First-principles data

r²SCAN run on interstitial B at the Σ7 (321)[-111] symmetric tilt grain boundary in CsCl-type NiAl, most stable interstitial site, one solute atom per 0.92 nm² (remark: not checked against measurements) finished: E_segr vs interstitial solute in bulk NiAl (<0 = bound) = -2.81 eV